Ge(SiH3)2F-SiH3 + HO2⁻ reaction in aqueous solution (Ge–Si bond oxidation, SiGe cluster model), 1 M etchant, +3 explicit H2O, multi-step oxidation / ωB97M-V/SMD//B3LYP-D4 (remark: this method missed its lab check) / electronic energy change on forming the reactant complex from the isolated reactants: -42.6 kJ/mol / electronic energy of the first intermediate relative to the separated reactants (with the bond whole): -66.6 kJ/mol / ΔE(TS2, Ge–Si cleavage) relative to separated reactants: -53.4 kJ/mol / electronic energy of the second intermediate relative to the separated reactants (with the bond broken and nothing in its place): -82.9 kJ/mol / electronic energy of the third transition state relative to the separated reactants (Ge-O forms and O-O breaks): -32.7 kJ/mol / electronic energy change from the isolated reactants to the product complex: -528.7 kJ/mol
wurtzite GaN with Sc on 33.3% of the cation sites, with the dopants filling adjacent basal planes in turn, stress-free, Ga32Sc16N48 cell, single domain / r2SCAN meta-GGA (remark: not checked against measurements) / C11: 291 GPa / C12: 121 GPa / C13: 112 GPa / C33: 288 GPa / C44: 60 GPa
C substituting for one Co atom at a depth of 1.9 Å in Co/Si-terminated CoSi2(110) / rev-vdW-DF2 (remark: this method missed its lab check on pure metals) / substitutional defect formation energy E_f (μ_C from gas-phase CH4 minus 2 H2, μ_Co from the ferromagnetic elemental solid): 3.76 eV / impurity segregation energy, E(this site) − E(same site type 3.8 Å deep): -0.39 eV
perovskite-phase SrTiO3 with Ca occupying 4 of the Sr sites in 8 formula units, one quasi-random cell, (001) film clamped to the lattice of SrRuO3, space group Pm, pseudocubic axes a ≤ b / DFT (PBEsol) (remark: the same calculation in PBEsol on the r2SCAN+rVV10 structure missed its lab check; for one orientation of the dopants) / optical dielectric constant ε_opt (E ∥ a): 5.50 / ε∞ along b: 5.80 / ε∞ (E ∥ c): 6.01
H-terminated Si(100)-(2×1) (one H per dimer atom), etch step H2O2(g) → H2O (near the surface, with no covalent bond to it) + O (on a further Si and its neighbour Si), with the surface's Si-Si parted (the first reaction of H2O2 near the Si-Si dimer bond of (*Si)2(*SiH)SiH; biaxially strained by +2%), 1.23 nm² surface cell / r²SCAN+rVV10 (remark: its k-points omit Γ, so the gap may be too wide) / slab HOMO energy vs. vacuum before the reaction step: -5.44 eV / energy of the lowest unoccupied state of the initial slab, referenced to vacuum: -3.79 eV
wurtzite AlN with Mg on 16.7% of the cation sites and Ta on 8.33% of the cation sites, (0001) film at +3% biaxial strain, one quasi-random Al36Mg8Ta4N48 cell, single domain / r2SCAN meta-GGA (remark: not checked against measurements) / e33: 2.62 C/m² / e31: -0.39 C/m² / e15: -0.07 C/m² / piezoelectric stress constant e31,f of a clamped thin film: -1.83 C/m²
the aqueous cleavage of the Al-O bond of [AlF2(H2O)3-OH2]⁺ by water, 3 further explicit waters, in pure water, water exchange / LC-ωPBE-D3(BJ)/SMD//B3LYP-D4 (remark: this method missed its lab check) / ΔGRC relative to isolated reactants (T = 25 °C): -3.4 kJ/mol / ΔG‡ (Al–O cleavage, 25 °C, vs. separated reactants): 29.2 kJ/mol / Gibbs free energy change from the separated reactants to the product complex at 25 °C: -4.3 kJ/mol
bare RuAl(110) surface, surface Al atom (bonded to 6 Ru and 3 Al, and to O of the adsorbate; 0.1 Å above the adsorbate-free surface's top heavy atom) beside intact adsorbed EtCOOH, θ = 1.00 nm⁻² / r²SCAN ΔSCF on r²SCAN+rVV10 geometries (remark: its lab check passed, but had no case like this) / ΔBE(Al 2p3/2) vs. the substrate peak: 0.67 eV / Al 2p3/2 XPS shift due to initial-state effects, measured from the substrate's own peak: 0.74 eV / Al 2p3/2 final-state shift vs. the substrate line: -0.07 eV
Ti-terminated C49 TiSi2(010) / 8 O atoms per nm² / Si2-terminated C49 TiSi2(010) junction, sequence from the lowest layer up, close-packed atomic rows parallel to each other / r²SCAN + Landauer transport (remark: this method missed its lab check on sharp joins of pure metals; an idealized interface; may not be converged; a lower structure may exist) / specific resistance (resistance × area): 12.3 fΩ m² / 1 − T̄ (T̄ = mean electron transmission probability): 72.5 % / conductance per area from the Landauer formula: 0.05902 ×10¹⁵ S/m²
cubic SiC (3C, F-43m) with 3.12% of the silicon atoms replaced by bismuth (1.5×10²¹ cm⁻³), neutral dopants on a regular lattice, r2SCAN cell of the dopant-free crystal, SOC off / LAK on r²SCAN geometries (remark: not checked against measurements) / Fermi level relative to the conduction band minimum in the rigid-band model of the undoped host with the same number of electrons: 0.627 eV / rigid-band DOS at EF of the host at the same n-type carrier concentration: 4e+21 per eV per cm³
reaction NbH3Cp2(g) + 2 SiCl4(g) + 23/6 H2(g) → NbSi2(s) + CpH(g) + 5/3 CH3CCH(g) + 8 HCl(g) / ωB97M(2) with measured sublimation enthalpies and rev-vdW-DF2's formation energy of the solid (remark: the same calculation in ωB97M-V missed its lab check) / enthalpy of reaction at 298 K: 7.32 eV
Co(0001), with a full layer of H in fcc hollows, reaction SiMe3(NMe2) → SiMe3* + NMe2* (with further changes of bonds; SiMe3(NMe2) = (dimethylamino)trimethylsilane), 0.84 nm² cell, gas at 10 Pa / transition-state theory on rev-vdW-DF2//r²SCAN+rVV10 (remark: this method missed its lab check on sticking probabilities; a product has no bond to the surface, and might desorb; another reaction may be faster; other bonds change too; the product can fall back, so it assumes a further step that takes 1 s; with estimated vibrations) / log10(net TOF / s⁻¹) at 150 °C, without competing reactions: -30.7 / log10(net TOF / s⁻¹) at 250 °C, without competing reactions: -27.4 / log10(net TOF / s⁻¹) at 350 °C, without competing reactions: -25.1 / log10(net TOF / s⁻¹) at 450 °C, without competing reactions: -23.4
clean β-Si3N4(0001) surface, surface Si atom (bonded to 3 N, and to Cl of the adsorbate; 0.3 Å below the adsorbate-free surface's top heavy atom; one of 3 alike) beside intact adsorbed HfCl4, θ = 0.67 nm⁻² / r²SCAN+rVV10 (remark: the surface is metastable, as it has a lower form; partly dissociated, with a bond stretched by over 18%) / smallest bonded Si–N distance: 1.69 Å / length of the longest silicon–nitrogen bond: 1.76 Å / Si–Cl(ads) bond length: 2.08 Å
gas-phase dissociative ionization e⁻ + GaF3(OMe2) → GaF2(OMe2)⁺ + F + 2 e⁻ / PBE0-D3(BJ)//ωB97X-D3(BJ) (remark: not checked against measurements) / thermochemical onset at 0 K: 12.47 eV
alpha-Al2O3 in R-3c, substitutional cadmium impurity at the aluminum site, M_tot = 1 μ_B at q = 0, M_tot = 0 μ_B at q = -1 / HSE06 hybrid DFT (remark: such values missed their lab check) / PL band width W(0 K) for electron capture by the 0 state: 0.59 eV
amorphous SiO2 with 4.1 OH per nm², carrying the product of O-H* + Mo(cht)(CO)3 → O-Mo(CO)3(cht·H)*, reaction Mo(CO)3(cht·H)* + H2 → Mo(CO)2(cht·H)(H2)* + CO, 1.45 nm² supercell / rev-vdW-DF2//r²SCAN+rVV10 (remark: not checked against measurements; one patch of a glass that a learned potential made; the slab has a lower form) / reaction energy including product desorption, relative to the separated reactants: 1.09 eV
ZnInGaO4 in R3m, substitutional vanadium impurity at the gallium site / DD-RSH-CAM / d_min(V–O), q = +2: 1.74 Å / V displacement from the ideal lattice site, charge state +2: 0.03 Å / d_min(V–O), q = +1: 1.76 Å / V displacement from the ideal lattice site, charge state +1: 0.05 Å / d_min(V–O), q = 0: 1.93 Å / V displacement from the ideal lattice site, charge state 0: 0.08 Å
lutetium–thallium neutral-atom pair in isolation, for the lowest-energy unrestricted determinant found / scalar-relativistic r²SCAN / ⟨S²⟩ at 1.6 Å: 2.02 / ⟨S²⟩ at 1.8 Å: 2.03 / ⟨S²⟩ at 2 Å: 2.06 / ⟨S²⟩ at 2.2 Å: 2.10 / ⟨S²⟩ at 2.4 Å: 2.12 / ⟨S²⟩ at 2.6 Å: 2.12
gaseous SiI(OMe)2, name: iododimethoxosilicon / ωB97M-V//ωB97X-D3(BJ) / cation relaxation energy (E_relaxed − E_neutral geometry): -1.35 eV / energy change of the anion on relaxation from the neutral geometry: -1.14 eV
O-vacancy defect in a-In-Ga-Zn-O of metal composition In:Ga:Zn = 2:1:2 (atomic), 161-atom supercell, sample 5 / DD-PBE0 + transition-state theory with r²SCAN prefactors (remark: a learned potential made the glass; not checked against measurements; corrected for the glass's own relaxation) / log D (base 10, D in cm²/s) for the +2 charge state at 100 °C: -21.9 / log D (base 10, D in cm²/s) for the +2 charge state at 200 °C: -17.8 / log D (base 10, D in cm²/s) for the +2 charge state at 300 °C: -15.3 / log D (base 10, D in cm²/s) for the +2 charge state at 400 °C: -13.5
pristine (010) facet of Pnma NiSi (smallest lattice constant b), surface Si atom (bonded to 4 Ni and Si, and to C of the adsorbate; 0.2 Å above the adsorbate-free surface's top heavy atom; one of 2 alike) beside reacted GaEt3 (split into C2H5Ga (on Ni) and 2 × C2H5 (on Si)), θ = 0.89 nm⁻² / r²SCAN ΔSCF on r²SCAN+rVV10 geometries (remark: its lab check passed, but had no case like this; the thin slab distorts; the surface is metastable, as it has a lower form; other products may be lower) / Si 2p3/2 binding energy (referenced to the Fermi level, calibrated to one measured line): 99.19 eV / ΔBE(Si 2p3/2) vs. the substrate peak: -0.38 eV / Si 2p3/2 XPS shift due to initial-state effects, measured from the substrate's own peak: -0.46 eV / Si 2p3/2 final-state shift vs. the substrate line: 0.08 eV
gas-phase dissociation ZnH(hmds) → Zn(hmds) + H, hmds: bis(trimethylsilyl)amido / r²SCAN-D4//ωB97X-D3(BJ) (remark: not checked against measurements) / D_0: 3.43 eV
wurtzite GaN in P63mc, vacancy of N, charge +2, spin 1/2, about C3v symmetry, nucleus: Ga with 4 N at 1.93 to 1.98 Å, 3.05 Å from the atom with the most spin, mean of 6 alike / DD-PBE0 on HSE06 geometries (remark: this charge is never the stable one) / ⁶⁹Ga quadrupolar coupling constant CQ: 12.7 MHz / net spin within the atom's Voronoi cell: 0.004 electrons
anatase TiO2 in I41/amd, Pt on Ti's site / r2SCAN meta-GGA / Bader charge of the Pt atom in charge state +4: 2.16 e / Bader charge of the Pt atom in charge state +3: 2.14 e / Bader charge of the Pt atom in charge state +2: 2.06 e / Bader charge of the Pt atom in charge state +1: 1.92 e / Bader charge of the Pt atom in charge state 0: 1.75 e / Bader charge of the Pt atom in charge state -2: 1.04 e